Simulation summary

At the Boltzmann equation in r2SCAN level, HgCd3Te4 (mercury cadmium telluride) (#215) (temperature: 300) shows an orientation-averaged phonon thermal conductivity at 300 K from r²SCAN Boltzmann transport calculations of 1.46 W/m-K, a lattice contribution to the thermal conductivity along the least conducting axis at 300 K, calculated by solving the BTE with the r²SCAN functional of 1.46 W/m-K, a ratio of maximum to minimum directional lattice thermal conductivity at 300 K from the Boltzmann transport equation with the r2SCAN functional of 1.00, a mean fractional phonon linewidth ⟨Γ/ω⟩ at T = 300 K from r²SCAN of 4.1 % and an off-diagonal share of κ_lat at 300 K with the r2SCAN meta-GGA of 6.38 %. At the r2SCAN+rVV10 level, the Sc-Zr-Cu compound Sc3ZrCu2 (#123) shows a formation energy from the elements of -0.16 eV atom⁻¹. At the DFT-r2SCAN level, Cu2CdGeTe2S2 (#5) shows a lattice thermal conductivity along the most conductive direction at 300 K (BTE, r2SCAN) of 3.92 W/m-K. At the DFT-HSE06 level, Ca3Ga2N4 (calcium gallium nitride) (#15) shows a density of states effective mass of holes calculated with the HSE06 hybrid functional of 0.89 m_0, a hole Fermi surface complexity factor (HSE06) of 1.3, a smallest principal hole effective mass (HSE06) of 0.36 m_0, a largest principal hole effective mass (HSE06) of 1.69 m_0, a minimum same-k energy spacing between the topmost valence band and the next near the valence band maximum in HSE06 of 0.23 eV and an assured valence-band Fermi surface complexity factor N_v*K* from HSE06 of 1.3. According to DFT-r2SCAN, BiTiO4 (P-1) has a formation energy from the elements of -2.19 eV atom⁻¹. At the r2SCAN+rVV10 level, AgInSnSe4 (silver indium tin selenide) (#82) shows a ρ of 5.61 g cm⁻³, a formation energy ΔE_cp relative to the most competing phases of 6 meV/atom and a cohesive energy (E_coh) of 3.34 eV atom⁻¹. At the DFT-r2SCAN level, rock-salt TaC shows a logarithmic moment ω_log of the Eliashberg spectral function at the r2SCAN level of 19.8 meV, a London magnetic penetration depth of the defect-free crystal from r2SCAN of 33 nm, a r2SCAN superconducting coherence length in the clean limit of 58 nm, a relative spread of the superconducting gap Δ_k across the Fermi surface in r2SCAN of 26 % and a λ_ep⟨(ħω)²⟩ with the r²SCAN functional of 1236 meV². At the DFT-r2SCAN level, the Li-Mg-In compound Li6MgIn2 (#58) shows a net spin moment of 0.00 μB/atom.